Simulation summary

tetragonal MoCo (P4/mmm), biaxially strained by -2% in the (001) plane; DFT-HSE06; density of states N(E) averaged over approximately EF ± 0.2 eV: 0.383 states/eV per atom; mean magnitude of the group velocity on the Fermi surface: 8.863 10⁵ m/s; energy difference ΔE with respect to the unstrained lattice: 19.78 meV per atom; mean in-plane stress (negative in compression): -13.06 GPa